According to r2SCAN's bands fitted to HSE06's (with spin-orbit coupling), MgZn4Te5 (space group I-4) (temperature: 900, bands: hse06, carriers: holes, doping: 19) has an energy gap E_g of the band structure used, at the HSE06+SOC level of 2.12 eV.
At the r2SCAN's bands fitted to HSE06's (with spin-orbit coupling) level, GeHfTe4 (space group Cmc2_1) shows an energy gap E_g of the band structure used, at the HSE06+SOC level of 0.46 eV.
At the r2SCAN's bands fitted to HSE06's (with spin-orbit coupling) level, Cd2HgTe3 (space group Cc) shows an energy gap E_g of the band structure used, at the HSE06+SOC level of 0.72 eV.
At the r2SCAN's bands fitted to HSE06's (with spin-orbit coupling) level, LaPN2 (space group C2/c) shows an energy gap E_g of the band structure used, at the HSE06+SOC level of 1.82 eV.
According to r2SCAN's bands fitted to HSE06's (with spin-orbit coupling), GeSi2Te6 (space group C2/c) has an energy gap E_g of the band structure used, at the HSE06+SOC level of 0.80 eV.
According to r2SCAN's bands fitted to HSE06's (with spin-orbit coupling), Bi6Ca5Cl12O8 (space group Immm) has an energy gap E_g of the band structure used, at the HSE06+SOC level of 3.80 eV.
According to r2SCAN's bands fitted to HSE06's (with spin-orbit coupling), INaNiO6 (space group P312) has an energy gap E_g of the band structure used, at the HSE06+SOC level of 3.18 eV.
According to r2SCAN's bands fitted to HSE06's (with spin-orbit coupling), Cd3STe2 (space group Cmc2_1) (temperature: 900, bands: hse06, carriers: electrons, doping: 19) has an energy gap E_g of the band structure used, at the HSE06+SOC level of 1.54 eV.
According to r2SCAN's bands fitted to HSE06's (with spin-orbit coupling), Sn3S4 (space group C2/m) has an energy gap E_g of the band structure used, at the HSE06+SOC level of 0.73 eV.
At the r2SCAN's bands fitted to HSE06's (with spin-orbit coupling) level, AsBeNa (space group P6_3/mmc) shows an energy gap E_g of the band structure used, at the HSE06+SOC level of 1.90 eV.
At the r2SCAN's bands fitted to HSE06's (with spin-orbit coupling) level, Ag2GaAlSe2S2 (space group C2) shows an energy gap E_g of the band structure used, at the HSE06+SOC level of 2.25 eV.
According to r2SCAN's bands fitted to HSE06's (with spin-orbit coupling), Ag2CdSiTe4 (space group I-4) (temperature: 600, bands: hse06, carriers: electrons, doping: 19) has an energy gap E_g of the band structure used, at the HSE06+SOC level of 1.26 eV.
According to r2SCAN's bands fitted to HSE06's (with spin-orbit coupling), BeCd3Te4 (space group I-42m) (temperature: 300, bands: hse06, carriers: electrons, doping: 19) has an energy gap E_g of the band structure used, at the HSE06+SOC level of 1.79 eV.
At the r2SCAN's bands fitted to HSE06's (with spin-orbit coupling) level, aluminium arsenide (AlAs) shows an energy gap E_g of the band structure used, at the HSE06+SOC level of 1.98 eV.
According to r2SCAN's bands fitted to HSE06's (with spin-orbit coupling), Sr2ZnS3 (space group Pnma) has an energy gap E_g of the band structure used, at the HSE06+SOC level of 3.32 eV.
At the r2SCAN's bands fitted to HSE06's (with spin-orbit coupling) level, trilithium antimonide (Li3Sb) (space group P6_3/mmc) shows an energy gap E_g of the band structure used, at the HSE06+SOC level of 0.51 eV.
According to r2SCAN's bands fitted to HSE06's (with spin-orbit coupling), MgTe (space group F-43m) (temperature: 600, bands: hse06, carriers: electrons, doping: 19) has an energy gap E_g of the band structure used, at the HSE06+SOC level of 2.99 eV.
According to r2SCAN's bands fitted to HSE06's (with spin-orbit coupling), CdO4Zn3 (space group P-43m) has an energy gap E_g of the band structure used, at the HSE06+SOC level of 1.91 eV.
At the r2SCAN's bands fitted to HSE06's (with spin-orbit coupling) level, BiGa2S4 (space group P4/nnc) shows an energy gap E_g of the band structure used, at the HSE06+SOC level of 2.46 eV.
At the r2SCAN's bands fitted to HSE06's (with spin-orbit coupling) level, magnesium germanium diphosphide (MgGeP2) (space group I-42d) shows an energy gap E_g of the band structure used, at the HSE06+SOC level of 2.10 eV.
At the r2SCAN's bands fitted to HSE06's (with spin-orbit coupling) level, Bi3InS6 (space group R3m) shows an energy gap E_g of the band structure used, at the HSE06+SOC level of 0.61 eV.
According to r2SCAN's bands fitted to HSE06's (with spin-orbit coupling), As2Ba2Zn (space group Ibam) has an energy gap E_g of the band structure used, at the HSE06+SOC level of 1.11 eV.
According to r2SCAN's bands fitted to HSE06's (with spin-orbit coupling), GaLuO4Zn (space group R3m) has an energy gap E_g of the band structure used, at the HSE06+SOC level of 4.04 eV.
At the r2SCAN's bands fitted to HSE06's (with spin-orbit coupling) level, Ba2(CN2)F2 (space group Cmce) (temperature: 900, bands: hse06, carriers: holes, doping: 19) shows an energy gap E_g of the band structure used, at the HSE06+SOC level of 4.70 eV.